{"compound": "gas-phase dissociation GaMe3 → GaMe2 + CH3", "method": "B2GP-PLYP-D3(BJ)//ωB97X-D3(BJ)", "remark": "not checked against measurements", "bond dissociation energy at 0 K [eV]": 3.17}
{"compound": "an O vacancy near the interface of amorphous HfO2 on amorphous InGaZn4O7", "system": "2.0 Å into the amorphous InGaZn4O7 from interface 2, at a site bonded to 1 Ga + 1 In + 2 Zn", "method": "HSE06", "remark": "one site in one model; the defect moves or rebonds away from this site; includes a wider rearrangement of the stack; not converged with the cell's size; a lower structure may be missing; this method missed its lab check", "effective correlation energy U (charge +1) [eV]": -1.76}
{"compound": "α-quartz SiO2", "space_group": "P3221", "system": "Ga on Si's site next to N on O's site, charge +1, spin 1/2, about C1 symmetry, nucleus: Si with 3 O at 1.59 to 1.63 Å and 1 N at 1.82 Å, 1.82 Å from the atom with the most spin", "method": "HSE06", "net spin on the atom (in its Voronoi cell) [electrons]": 0.008, "net s spin on the atom (in its PAW sphere) [electrons]": -0.002, "net p spin on the atom (in its PAW sphere) [electrons]": -0.004, "net d spin on the atom (in its PAW sphere) [electrons]": 0.004}
{"compound": "hydroxylated (-111) surface of monoclinic ZrO2 with 4.5 bridging OH groups per nm²", "system": "C atom (in C9H17N2Zr; bonded to 3 H and N; one of 4 alike) of the adsorbed product of the step O-H* + ZrCp(NMe2)3 → O-Zr(C5H5)(NMe2)2* + HNMe2, adsorbed at a surface density of 0.75 × 10¹⁴ per cm²", "method": "r²SCAN ΔSCF on r²SCAN+rVV10 geometries", "remark": "not checked against measurements; the product may have lower forms", "core-level C 1s binding-energy shift (relative to C bonded to 3 H and N in gaseous ZrCp(NMe2)3) [eV]": -0.87, "initial-state part of the C 1s shift (relative to C bonded to 3 H and N in gaseous ZrCp(NMe2)3) [eV]": 0.29, "final-state (screening) part of the C 1s shift (relative to C bonded to 3 H and N in gaseous ZrCp(NMe2)3) [eV]": -1.16}
{"compound": "reactant adduct in the vapor-phase protolysis step BCl3 + CH3CH(CH3)OH → BCl2OCH(CH3)2 + HCl", "system": "in the singlet electronic state", "method": "ωB97X-D3(BJ)", "H-Cl distance (bond that the reaction forms) [Å]": 2.61, "H-Cl Mayer bond order (bond that the reaction forms)": 0.02}
{"compound": "nitrogen at the [1-10] tilt Σ3 (112) symmetric coincidence-site-lattice grain boundary in BCC W", "system": "1 solute atom per 0.74 nm²", "method": "PBEsol", "remark": "only its sign in r2SCAN was checked against measurements", "Rice-Wang change in the work of separation per solute atom (negative if embrittling) (solute at its most stable site on either fracture surface) [eV]": -1.04}
{"compound": "cyclo[CH2CH2CH2CH2CH] adsorbed on Mo/N-terminated β-Mo2N(001)", "method": "rev-vdW-DF2", "shortest bond from adsorbate C to surface Mo [Å]": 2.24, "shortest bond from adsorbate H to surface Mo [Å]": 2.06, "longest C-C bond length within the adsorbate [Å]": 1.55, "C-H bond length within the adsorbate [Å]": 1.14}
{"compound": "SnO2:H (P42/mnm, 3.12% of the O sublattice, [H] = 1.7×10²¹ cm⁻³)", "system": "regularly spaced neutral dopants, constrained to the pristine r2SCAN cell, no SO coupling", "method": "LAK on r²SCAN geometries", "remark": "the same calculation in HSE06 missed its lab check", "theoretical change in the band gap on doping (between the host-like band edges) [eV]": 0.380}
{"compound": "TiN", "space_group": "Fm-3m", "system": "randomly placed O atoms on N sites, 12.0 per 100 lattice sites, or 24% of the N sites", "method": "r²SCAN on PBEsol geometries", "density of states at the Fermi level [states/(eV atom)]": 0.43}
{"compound": "4H-SiC", "space_group": "P63mc", "system": "interstitial Ni, net spin 1 μB at charge +1 and 0 μB at charge 0", "method": "DD-r²SCAN", "transition level above valence band (+1/0) [eV]": 0.82, "transition level below conduction band (+1/0) [eV]": 2.68}
{"compound": "gas-phase dissociative ionization e⁻ + RhMe(CO) → RhMe + CO⁺ + 2 e⁻", "method": "r²SCAN-D4//ωB97X-D3(BJ)", "remark": "not checked against measurements; a ground state's spin is unsure", "thermochemical threshold energy at 0 K [eV]": 16.30}
{"compound": "P21/c HfO2 with 6.25% of the cations replaced by Ce", "system": "-1% biaxial strain relative to the polar phase's (111) plane, lowest-energy orientation for this phase, one Hf30Ce2O64 SQS cell", "method": "r²SCAN+rVV10", "remark": "the monoclinic phase is strongly distorted", "effective coordination number of Ce": 6.4, "mean bond length of Ce [Å]": 2.249, "effective coordination number of Hf": 6.3, "mean bond length of Hf [Å]": 2.113, "effective coordination number of O": 3.2, "mean bond length of O [Å]": 2.123}
{"compound": "the reaction AlH(Cp)* → Al(Cp)* + H* on Al/Ir-terminated IrAl(110)", "method": "harmonic transition-state theory on r²SCAN+rVV10//rev-vdW-DF2", "remark": "the same calculation in rev-vdW-DF2 missed its lab check on barriers; DFT didn't follow the whole path", "log10 of the forward rate constant in s⁻¹ (200 °C)": 6.0, "log10 of the forward rate constant in s⁻¹ (300 °C)": 7.3, "log10 of the forward rate constant in s⁻¹ (400 °C)": 8.1, "log10 of the backward rate constant in s⁻¹ (300 °C, per site at unit coverages)": 2.0}
{"compound": "gas-phase dissociative electron attachment e⁻ + c-Si5H10 → H9Si5⁻ (SMILES [SiH]1[SiH2][SiH2][SiH2][SiH2]1) + H", "system": "parent molecule: cyclopentasilane", "method": "PBE0-D3(BJ)//ωB97X-D3(BJ)", "remark": "not checked against measurements", "thermochemical threshold energy at 0 K [eV]": 1.13}
{"compound": "substitutional Te on the W site in freestanding 2H-WTe2 monolayer", "method": "rev-vdW-DF2", "most stable charge with Fermi level in mid gap [e]": 0.00}
{"compound": "amorphous In-Ga-Zn oxide (In:Ga:Zn = 1:3:6)", "system": "O vacancy holding one H (charge 0; as H on metal; the missing O was bonded to 1 Ga and 3 Zn; nearest metals Zn at 1.8 Å, Ga at 1.9 Å, Zn at 2.2 Å, Zn at 2.7 Å and Zn at 3.5 Å)", "method": "LAK on r²SCAN geometries", "remark": "not checked against measurements; a learned potential made the glass; it may ionize in a larger cell; this form is never the stable one in HSE06", "standard deviation of the whole ESR pattern from In, Ga and H hyperfine splittings [mT]": 11.3, "standard deviation of the whole ESR pattern from In, Ga and H hyperfine splittings (without the nucleus that adds most) [mT]": 3.2, "participation ratio of the spin (as a share of a cell of about 150 atoms)": 0.070}